Computed values

r2SCAN meta-GGA predicts that an O atom (bonded to 2 In and 1 Zn; 2.84 Å from the defect) at an O vacancy (charge +2; the missing O was bonded to 1 In, 2 Ga and 1 Zn; nearest metals Ga at 2.1 Å, In at 2.2 Å, Ga at 2.3 Å, Zn at 2.4 Å and Ga at 3.6 Å) in a-InGaZnO4 obtained at a quenching rate of 270 K ps⁻¹ (remark: not checked against measurements; a learned potential made the glass; without the cell's charged background, about 0.2 eV higher per unit of positive charge; with the core hole its sign may differ) has an O 1s binding energy shift without final-state effects, relative to the O average in the defect-free film of 0.04 eV and an initial-state contribution to the O 1s binding energy shift, referenced to the same atom with no defect present of 0.21 eV.
r2SCAN ΔSCF on r2SCAN+rVV10 geometries gives a C atom (in C3H7ClSi; bonded to 2 H, C and Si) of the adsorbed product of the step O-H* + O-Si(nPr)Cl2* → (O)2Si(nPr)Cl* + HCl (earlier: Si(nPr)Cl3 binds at O-H and loses Cl as HCl) on amorphous SiO2 with 4.1 OH per nm² (coverage 0.69 per nm²) (remark: its lab check passed, but had no case like this; one small patch, and a learned potential made the glass; the surface is metastable, as it has a lower form; the product may have lower forms) a BE(C 1s) relative to E_vac of the surface prior to adsorption (single-line experimental calibration) of 290.21 eV.
harmonic transition-state theory on RPBE//rev-vdW-DF2 gives the bond-breaking step MoBr4* → MoBr3* + Br* on bromine-precovered molybdenum (110), 5.3 Br nm⁻² (1.12 nm² surface supercell) (remark: the barrier may be too high, as the path starts above the reactants' lowest state; no saddle, and the path may rise further) a log10 γ (reaction probability per gas-phase collision with the surface, no blocking by the layer, 300 °C) of -5.6.
DD-PBE0 on HSE06 geometries gives the Ge-vacancy pair (Ge_Si–V_Si) in beta-trisilicon tetranitride (charge -1, spin 1/2, about C1 symmetry, nucleus: Ge with 4 N at 1.80 to 1.87 Å, part of the defect, 3.73 Å from the atom with the most spin) a nuclear quadrupole coupling constant CQ of ⁷³Ge of -42.9 MHz and a Voronoi spin population of the atom of 0.000 electrons.
r2SCAN ΔSCF on r2SCAN+rVV10 geometries predicts that a surface O atom (bonded to Hf, and to Hf of the adsorbate; accepting an H bond from O; level with the adsorbate-free surface's top heavy atom) beside the adsorbed product of the step O-Hf(NEtMe)3* + H2O → O-Hf(NEtMe)2(OH)* + HNEtMe (earlier: Hf(NEtMe)4 binds at O-H and loses NEtMe as HNEtMe) on hydroxylated monoclinic HfO2(-111) surface (2.3 terminal OH/nm², 2.3 bridging OH/nm²) (0.76 nm⁻² coverage) (remark: its lab check passed, but had no case like this; the product may have lower forms) has a BE(O 1s) relative to E_vac of the surface prior to adsorption (single-line experimental calibration) of 535.11 eV, an O 1s binding energy shift relative to the substrate peak of -0.10 eV, an initial-state O 1s chemical shift referenced to the substrate signal of -0.17 eV and an O 1s core-level shift from the substrate line (final-state part only) of 0.07 eV.
r2SCAN on PBEsol geometries predicts that randomly distributed substitutional Ge on Si sites in nickel monosilicide (NiSi) [Pnma] (Si-site fraction 24%, overall site fraction 12.0/100) has an approximate percentage of the projected density of states at EF on Ni atoms of 79 %, an approximate percentage of the projected density of states at EF on Si atoms of 14 % and an approximate percentage of the projected density of states at EF on Ge atoms of 7 %.
r2SCAN+rVV10//rev-vdW-DF2 gives CH3NC(C)O(ads) on Ru(10-11) (remark: the same calculation in rev-vdW-DF2 missed its lab check) a formation energy w.r.t. CH4(g) + H2O(g) + NH3(g) + H2(g) of 3.03 eV.
RPBE//r2SCAN+rVV10 gives the etch step (*Si)GeH2F + HCl(g) → *SiH + GeH2ClF(g) (HCl breaking the last Ge-Si back bond) on H-terminated Si(111) (one H per surface Si atom) (1.15 nm² supercell) (remark: not checked against measurements) an energy of adsorption before reaction (negative = favourable) of -0.06 eV, a ΣE(isolated products) − ΣE(isolated reactants) of -0.48 eV, an adsorbed product complex energy with respect to the isolated reactants of -0.37 eV and an energy required to desorb the volatile reaction product of -0.11 eV.
transition-state theory on ωB97M-V//r2SCAN+rVV10 gives the reaction Mo(CO)6 → Mo(CO)5* + CO at a full inhibitor layer of iodoethane (bound by EtI + H* → C2H5* + HI; 4.5 per nm²) on a-Al2O3 slab with 7.2 surface OH per nm² (1.11 nm² periodic slab, gas held at 10 Pa) (remark: not checked against measurements; no saddle was found; one patch of a glass that a learned potential made; the products lie above the transition state; the slab has a lower form; with estimated vibrations) a log10 of net reaction events per site per second at 150 °C, disregarding competing reactions of -14.8, a log10 of net reaction events per site per second at 250 °C, disregarding competing reactions of -12.0 and a log10 of net reaction events per site per second at 350 °C, disregarding competing reactions of -10.0.